Within PBEsol, PtNiGeSi (P21) is found to have a DOS within ~0.2 eV of E_F of 0.413 states/eV per atom.
The (112̄0) surface plane of NbVN₂ (P3m1) (4.7-Å-thick slab) was studied in WC, where its DOS within ~0.2 eV of E_F equals 0.490 states/eV per atom.
Within PBE, the (11-20) surface of TiMoN2 (P-6m2) (7.2 Å film) is found to have a DOS within ~0.2 eV of E_F of 0.672 states/eV per atom.
Within r²SCAN+D3(BJ), the (010) surface plane of Ta₂NbWMo₂ (Cmm2) (9.2-Å-thick slab) (remark: doubtful) is found to have a DOS within ~0.2 eV of E_F of 0.783 states/eV per atom.
Within AM05, the (0001) surface plane of ordered W₀.₈Mo₀.₂ (R3̄m) (18.2-Å-thick slab) is found to have a DOS within ~0.2 eV of E_F of 0.472 states/eV per atom.
The (010) surface plane of WNbO₄ (Cmmm) (7.0-Å-thick slab) was studied in PBEsol, where its DOS within ~0.2 eV of E_F equals 0.448 states/eV per atom.
The (112̄0) surface plane of Nb₃W₂Mo (P3m1) (4.6-Å-thick slab) was studied in PBE, where its DOS within ~0.2 eV of E_F equals 1.235 states/eV per atom.
The (0001) surface plane of CoIr₂ (P3̄m1) (12.7-Å-thick slab) was studied in PW91, where its DOS within ~0.2 eV of E_F equals 1.298 states/eV per atom, its spin polarization near E_F equals -14.84 % and its maximum spin magnetic moment on a single atom equals 1.619 μ_B.
Within PBE, the (001) surface of RhCu2 (I4/mmm) (10.9 Å film) is found to have a DOS within ~0.2 eV of E_F of 1.149 states/eV per atom.
Within PW91, the (100) surface plane of LiAl₃ (I4/mmm) (6.1-Å-thick slab) is found to have a DOS within ~0.2 eV of E_F of 0.347 states/eV per atom.
The (010) surface plane of Nb₂VSn (Ama2) (3.7-Å-thick slab) was studied in r2SCAN, where its DOS within ~0.2 eV of E_F equals 0.959 states/eV per atom.
The (112̄0) surface plane of delafossite PtCoO₂ (7.1-Å-thick slab) was studied in WC, where its DOS within ~0.2 eV of E_F equals 0.576 states/eV per atom.
A (010) film of WZrSi2 (about 10 Å thick (on the ordered crystal's own axes), with Ta for the outermost Zr) was studied in PBE, where its DOS within ~0.2 eV of E_F equals 0.883 states/eV per atom.
The (112̄0) surface plane of TiCuAl₃ (P3m1) (4.2-Å-thick slab) was studied in PBEsol, where its DOS within ~0.2 eV of E_F equals 0.775 states/eV per atom.
The (110) surface plane of L10 NiFe (P4/mmm) (5.3-Å-thick slab) was studied in PBEsol (remark: doubtful: the k-mesh, or the interpolation on it, may be too coarse), where its DOS within ~0.2 eV of E_F equals 1.012 states/eV per atom and its spin polarization near E_F equals -66.98 %.
Within vdW-DF-C09, the (100) surface plane of LaFeSi (P4/nmm) (8.1-Å-thick slab) is found to have a DOS within ~0.2 eV of E_F of 1.265 states/eV per atom.
Within PBEsol, the (100) surface plane of C38-type MnAlGe (5.8-Å-thick slab) is found to have a DOS within ~0.2 eV of E_F of 0.785 states/eV per atom, a spin polarization near E_F of -21.58 % and a maximum spin magnetic moment on a single atom of 2.362 μ_B.
The (110) surface plane of TiCoCuAl (Pmm2) (6.5-Å-thick slab) was studied in LDA, where its DOS within ~0.2 eV of E_F equals 0.958 states/eV per atom.
The (100) surface plane of SnSb (P4/mmm) (18.6-Å-thick slab) was studied in PBE (remark: doubtful), where its DOS within ~0.2 eV of E_F equals 0.662 states/eV per atom.
Within PBE+D3(BJ), a sheet of NbS2 (R-3m) (4 layers) is found to have a DOS within ~0.2 eV of E_F of 0.570 states/eV per atom.
Within PBEsol, the (010) surface plane of orthorhombic NiGe (8.6-Å-thick slab) is found to have a DOS within ~0.2 eV of E_F of 0.505 states/eV per atom.
The (010) surface plane of Mg₂Bi (Amm2) (5.3-Å-thick slab) was studied in PBEsol, where its DOS within ~0.2 eV of E_F equals 0.421 states/eV per atom.
Within revPBE+D3(BJ), the (001) surface plane of Cu₂Zn (Cmcm) (7.4-Å-thick slab) (remark: doubtful) is found to have a DOS within ~0.2 eV of E_F of 0.295 states/eV per atom.
LaTe₃ (Cmcm) was studied in vdW-DF-C09, where its DOS within ~0.2 eV of E_F equals 0.271 states/eV per atom.
The (111) surface plane of L12 Fe₃Ga (4.2-Å-thick slab) was studied in r²SCAN+rVV10, where its DOS within ~0.2 eV of E_F equals 0.815 states/eV per atom, its spin polarization near E_F equals -53.75 % and its maximum spin magnetic moment on a single atom equals 2.783 μ_B.
The (010) surface plane of ordered Zr₁.₅Ti₀.₅N (Amm2) (11.5-Å-thick slab) was studied in PBE, where its DOS within ~0.2 eV of E_F equals 0.845 states/eV per atom.
The (001) surface plane of NaIn (Fd3̄m) (3.7-Å-thick slab) was studied in PBE, where its DOS within ~0.2 eV of E_F equals 0.482 states/eV per atom.
Within PBEsol, Ta₃WMo₂ (Amm2) is found to have a DOS within ~0.2 eV of E_F of 0.660 states/eV per atom.
The (100) surface plane of LiFeAs (P4/nmm) (5.7-Å-thick slab) was studied in PBEsol, where its DOS within ~0.2 eV of E_F equals 0.722 states/eV per atom, its spin polarization near E_F equals -24.84 % and its maximum spin magnetic moment on a single atom equals 1.814 μ_B.
Within PBE, the (100) surface plane of InBi (P4/nmm) (4.9-Å-thick slab) (remark: doubtful) is found to have a DOS within ~0.2 eV of E_F of 0.223 states/eV per atom.
The (101) surface of RuNiSi4 (P4/mmm) (12.7 Å film) was studied in PBEsol (remark: doubtful: the cells may differ in a second way, such as a distortion that only some of them made, so their differences needn't come from the stated change), where its DOS within ~0.2 eV of E_F equals 0.314 states/eV per atom.
Within PBE, the (11-20) surface of Ti2InC (P63/mmc) (6.2 Å film) is found to have a DOS within ~0.2 eV of E_F of 0.878 states/eV per atom.